We ran rev-vdW-DF2 on r2SCAN+rVV10 geometries on the reaction Si-O + HF → Si-F + H-O of one molecule with one Si-O bond in Si₄₀O₄₀N₁₈C₁₀H₁₄ model of amorphous SiOCN with 11 at.% hydrogen (scissile bond 1.64 Å, one site picked for low product energy, Si reaction center bound to 3 O and 1 C, departing O bound to 2 Si at 144° from the scissile bond) (remark: not checked against measurements; the glass is a bond-switching model) and found that its pre-reaction complex (PRC) formation energy from the free gas molecule and the empty glass host is 0.50 eV.
We ran r2SCAN+rVV10 on the reaction Si-Si + H2O → Si-OH + H-Si of one molecule with one Si-Si bond in amorphous SiC:H dielectric whose H atomic fraction is 42% (represented by Si₄₀C₄₄H₆₀) (for cleavage of one 2.4 Å bond chosen for its low TS energy, with attack on Si bound to 3 C and 1 Si, the leaving-group Si joined to 3 C and 1 Si at 96°, 101° and 118° to the cleaved bond) (remark: not checked against measurements; the glass is a bond-switching model) and found that its pre-reaction complex (PRC) formation energy from the free gas molecule and the empty glass host is -0.44 eV.
We ran r2SCAN on r2SCAN+rVV10 geometries on the reaction Si-H + HCl → Si-Cl + H2 of one molecule with one Si-H bond in amorphous SiCN:H dielectric whose H atomic fraction is 39% (represented by Si₃₆N₂₂C₂₈H₅₄) (scission of one typical 1.49 Å bond, first shell of attacked Si: 1 H + 2 N + 1 C, of departing H: 1 Si) (remark: not checked against measurements; the glass is a bond-switching model) and found that its pre-reaction complex (PRC) formation energy from the free gas molecule and the empty glass host is -0.03 eV.
We ran PBE0-D3(BJ) on r2SCAN+rVV10 geometries on the reaction Si-O + HBr → Si-Br + H-O of one molecule with one Si-O bond in Si₂N₂O with an amorphous structure (at a typical Si–O–Si linkage of 126°, breaking bond 1.64 Å, target Si bonded to 1 O and 3 N, leaving O to 2 Si) (remark: not checked against measurements; a learned potential made the glass) and found that its pre-reaction complex (PRC) formation energy from the free gas molecule and the empty glass host is 0.13 eV.
When the reaction Si-CH3 + HCl → Si-Cl + CH4 of one molecule with one Si-CH3 bond in OSG (SiCOH) with two methyl groups per three Si atoms (modeled as Si₂₇C₁₈O₄₅H₅₄) (single site chosen for a low-energy product: bond length 1.85 Å, Si under attack with 3 O and 1 C neighbors, departing C with 3 H and 1 Si neighbors and angles to the bond of 111°, 111° and 111°) is calculated with rev-vdW-DF2 on r2SCAN+rVV10 geometries (remark: not checked against measurements; the glass is a bond-switching model), the pre-reaction complex (PRC) formation energy from the free gas molecule and the empty glass host is -0.22 eV.
We ran PBE0-D3(BJ) on r2SCAN+rVV10 geometries on the reaction Si-Si + H2O → Si-OH + H-Si of one molecule with one Si-Si bond in Si-rich a-SiN:H with 13 at.% H (Si₅₂N₅₆H₁₆ model) (at a 2.34 Å bond chosen as representative, where the Si under attack is bound to 3 N and 1 Si and the departing Si to 2 N and 2 Si, the latter's back bonds at 98°, 118° and 121° to the bond) (remark: not checked against measurements; the glass is a bond-switching model) and found that its pre-reaction complex (PRC) formation energy from the free gas molecule and the empty glass host is 0.62 eV.
When the reaction Si-CH3 + H2 → Si-H + CH4 of one molecule with one Si-CH3 bond in organosilicate glass (SiCOH) with CH3/Si = 1/3 (Si₃₀C₁₀O₅₅H₃₀ model) (for one representative 1.84 Å Si–C bond, attacked Si coordinated by 3 O and 1 C, leaving C by 3 H and 1 Si, at 111°, 111° and 111° to the breaking bond) is calculated with PBE0-D3(BJ) on r2SCAN+rVV10 geometries (remark: not checked against measurements; the glass is a bond-switching model), the pre-reaction complex (PRC) formation energy from the free gas molecule and the empty glass host is -0.07 eV.
We ran rev-vdW-DF2 on r2SCAN+rVV10 geometries on the reaction Si-H + H2 → Si-H + H2 of one molecule with one Si-H bond in hydrogenated amorphous silicon nitride (a-SiN:H, 20 at.% H, Si₄₄N₆₂H₂₆ supercell) (one typical site, r(Si–H) = 1.45 Å, CN of attacked Si = 1 H + 3 N, CN of leaving H = 1 Si) (remark: not checked against measurements; the glass is a bond-switching model) and found that its pre-reaction complex (PRC) formation energy from the free gas molecule and the empty glass host is 0.56 eV.
We ran r2SCAN on r2SCAN+rVV10 geometries on the reaction Si-F + HBr → Si-Br + HF of one molecule with one Si-F bond in FSG (SiOF) with 7 at.% F (modeled as Si₃₆F₈O₆₈) (at one Si–F bond of length 1.59 Å chosen for a low saddle-point energy, with nearest neighbours 1 F and 3 O for the attacked atom and 1 Si for the leaving atom) (remark: not checked against measurements; the glass is a bond-switching model) and found that its pre-reaction complex (PRC) formation energy from the free gas molecule and the empty glass host is 0.06 eV.
We ran r2SCAN on r2SCAN+rVV10 geometries on the reaction B-O + HF → B-F + H-O of one molecule with one B-O bond in B/P co-doped amorphous silica (3 B and 2 P per 14 Si, Si₂₈B₆P₄O₇₅ supercell) (one scissile bond (1.36 Å, chosen for a low TS), attacked B center bound to 3 O, leaving-group O to 1 B and 1 Si at 139° to the scissile bond) (remark: not checked against measurements; the glass is a bond-switching model) and found that its pre-reaction complex (PRC) formation energy from the free gas molecule and the empty glass host is -0.34 eV.
We ran PBE0-D3(BJ) on r2SCAN+rVV10 geometries on the reaction Si-O + NH3 → Si-NH2 + H-O of one molecule with one Si-O bond in OSG (SiCOH) with one methyl group per Si atom (modeled as Si₂₂C₂₂O₃₃H₆₆) (at a typical Si–O–Si linkage of 150°, breaking bond 1.62 Å, target Si bonded to 3 O and 1 C, leaving O to 2 Si) (remark: not checked against measurements; the glass is a bond-switching model) and found that its pre-reaction complex (PRC) formation energy from the free gas molecule and the empty glass host is -0.15 eV.
When the reaction Si-OH + HCl → Si-Cl + H2O of one molecule with one Si-OH bond in amorphous SiO2 with one OH group to six Si (modelled as Si36O75H6) (at one 1.62 Å bond picked as typical, with the attacked Si bonded to 4 O, and the leaving O to 1 H and 1 Si at an angle of 122° to the bond) is calculated with rev-vdW-DF2 on r2SCAN+rVV10 geometries (remark: not checked against measurements; the glass is a bond-switching model), the pre-reaction complex (PRC) formation energy from the free gas molecule and the empty glass host is -0.33 eV.
We ran r2SCAN+rVV10 on the reaction Si-O + H2O → Si-OH + H-O of one molecule with one Si-O bond in low-density a-SiO₂ (scission of a representative 1.63 Å bond, with 4 O around the attacked silicon and 2 Si subtending 136° at the leaving oxygen) (remark: not checked against measurements; the glass is a bond-switching model) and found that its pre-reaction complex (PRC) formation energy from the free gas molecule and the empty glass host is -0.15 eV.
When the reaction Si-O + H2 → Si-H + H-O of one molecule with one Si-O bond in phosphorus-doped oxide (PSG) with 1 P per 8 Si (Si₃₂P₄O₇₄ cell) (scission of a representative 1.63 Å bond, with 4 O around the attacked silicon and 2 Si subtending 130° at the leaving oxygen) is calculated with r2SCAN on r2SCAN+rVV10 geometries (remark: not checked against measurements; the glass is a bond-switching model), the pre-reaction complex (PRC) formation energy from the free gas molecule and the empty glass host is -0.03 eV.
We ran r2SCAN on r2SCAN+rVV10 geometries on the reaction Si-N + HF → Si-F + H-N of one molecule with one Si-N bond in amorphous SiBCN with 8% H (modelled as Si28B24N54C8H10) (at one 1.78 Å bond picked as typical, with the attacked Si bonded to 4 N, and the leaving N to 3 Si at angles of 111° and 122° to the bond) (remark: not checked against measurements; the glass is a bond-switching model; this glass's gap and easiest reactions may be those of defects) and found that its pre-reaction complex (PRC) formation energy from the free gas molecule and the empty glass host is -0.34 eV.